Within DFT (LDA), SnSi7 in No. 25 is found to have a shear modulus (Hill average) of 58.69 GPa, a Young's modulus (Hill average) of 144.0 GPa, a Poisson's ratio (Hill average) of 0.227, a Vickers hardness (empirical estimate) of 8.861 GPa and a longitudinal speed of sound in a polycrystal of 7.295 km/s.
Within DFT-PBEsol, CdHgSSe in No. 156 is found to have a shear modulus (Hill average) of 14.83 GPa, a Young's modulus (Hill average) of 40.85 GPa, an elastic constant C11 of 76.62 GPa, an elastic constant C12 of 48.30 GPa, an elastic constant C13 of 40.03 GPa and an elastic constant C33 of 88.36 GPa.